Simulation summary

compound, symmetry, method, "E_inv (HSE06, negative for inverted bands) [eV]", HSE06+SOC band gap [eV], HSE06 topologically non-trivial gap [eV]
Sc₂SnTe₄, "C2/m, monoclinic", HSE06 with spin-orbit coupling, 0.99, 0.17, 0.00
B2 cadmium oxide, -, HSE06 with spin-orbit coupling, 0.82, 0.00, 0.00
brookite TiO2, Pbca, HSE06 with spin-orbit coupling, 4.05, 3.87, 0.00
K₂AuP, "Cmcm, orthorhombic", HSE06 with spin-orbit coupling, 1.42, 1.40, 0.00
rhombohedral Bi2Te3, R-3m, HSE06 with spin-orbit coupling, -0.56, 0.15, 0.15
InGeS, "R3̄m, rhombohedral", HSE06 with spin-orbit coupling, 0.87, 0.87, 0.00
AgAuO₂, "P2₁/c, monoclinic", HSE06 with spin-orbit coupling, 2.91, 1.84, 0.00
Sn₃S₂Cl₂, "C2/m, monoclinic", HSE06 with spin-orbit coupling, 1.93, 1.34, 0.00
TiAl4C4, P-3m1, HSE06 with spin-orbit coupling, 0.23, 0.00, 0.00
1T-titanium disulfide, -, HSE06 with spin-orbit coupling, 1.07, 0.44, 0.00
BaSbSe₂F, "P4/nmm, tetragonal", HSE06 with spin-orbit coupling, 4.03, 0.20, 0.00
NaAuO₂ (sodium aurate), "Cmcm, orthorhombic", HSE06 with spin-orbit coupling, 3.77, 2.86, 0.00
RbAuO₂, "Cmcm, orthorhombic", HSE06 with spin-orbit coupling, 3.94, 3.32, 0.00
Sn5Se6, C2/m, HSE06 with spin-orbit coupling, 0.25, 0.00, 0.00
Zn₂SiTe₄, "I4̄2m, tetragonal", HSE06 with spin-orbit coupling, 2.05, 1.53, 0.00
LiAuS, "Fddd, orthorhombic", HSE06 with spin-orbit coupling, 1.85, 1.85, 0.00